Calculated properties

Within GGA-PBEsol, tetragonal TiSiC2 (space group P-4m2, No. 115) is found to have a frequency of the lowest Γ-point optical mode (negative values denote imaginary frequencies) of 256.1 cm-1.
Within r²SCAN, rhombohedral ordered GaP0.5Sb0.5 (space group R3m, No. 160) (-2.4% uniaxial deformation along [0001]) is found to have an atomic volume of 24 Å3/atom.
Within HSE03, 4Hb-tantalum disulphide (space group P63/mmc, No. 194) (-2.25% biaxial strain parallel to (11-20), zero out-of-plane strain) is found to have a calculated energy band gap of 0.0 eV.
Within SOGGA, orthorhombic Ti5Co (space group Cmmm, No. 65) is found to have an average DOS within approximately ±0.2 eV of the Fermi level of 1.334 states/eV per atom.
PtTe2 (space group Fd-3m) was studied in GGA-PBEsol (remark: without LO-TO splitting), where its maximum zone-center phonon frequency (no LO-TO splitting) equals 179 cm-1.
TaRu5Si4 (space group P4/mmm) was studied in BEEF-vdW, where its atomic volume equals 13 Å3/atom.
Ta2V3C2N3 (space group P-6m2) was studied in r2SCAN+D3(BJ), where its atomic volume equals 10 Å3/atom.
Within HSE06+BSE, rhombohedral strontium zirconium trioxide (space group R-3c, No. 167) is found to have an EB of the lowest-lying direct exciton of 0.620 eV and a real part of the complex refractive index at 589 nm with excitonic effects of 2.115.
Within GGA-PBEsol, cubic TiAu2Al (space group Fm-3m, No. 225) (in the unit cell of TiAu2In) is found to have a ⟨dNN⟩ of 2.841 angstrom and an average nearest-neighbor distance at the 8-coordinate Al site of 2.841 angstrom.
Within GGA-PBEsol, tetragonal PdCuAl2 (space group P4/mmm, No. 123) (in the unit cell of PdCuZn2) (remark: without LO-TO splitting) is found to have a maximum zone-center phonon frequency (no LO-TO splitting) of 361 cm-1.
rhombohedral SrPdCuZn (space group R3m, No. 160) was studied in PET-OMAD-S (machine-learned potential), where its incompressibility equals 54 GPa.
monoclinic Cd6SeS3Te2 (space group C2, No. 5) was studied in r2SCAN+D4, where its harmonic average of the effective mass of holes over crystal directions equals 0.272 m0 and its Cd3Se2Te–Cd3S2Te mixing energy (I-4m2 endmembers as reference) equals 1.092 meV atom⁻¹.
orthorhombic Ga5PAs3Sb (space group Imm2, No. 44) was studied in r2SCAN+D3(BJ)-ATM, where its calculated smallest direct gap equals 0.799 eV.
2H-tungsten(IV) selenide (+4.5% biaxial strain parallel to (0001), zero out-of-plane strain) was studied in r2SCAN+rVV10, where its ⟨dNN⟩ equals 2.565 angstrom, its shortest Se nearest-neighbour distance equals 2.565 angstrom and its d_max from Se to its first coordination shell equals 2.565 angstrom.
Within GGA-PBEsol, rhombohedral ordered Hg0.2Zn0.8Te (space group R3m, No. 160) is found to have a frequency of the lowest Γ-point optical mode (negative values denote imaginary frequencies) of 20.86 cm-1.
Within HISS, cubic LiMgCuSn (space group F-43m, No. 216) (in the unit cell of LiMgPtSn) is found to have a calculated energy band gap of 0.0 eV.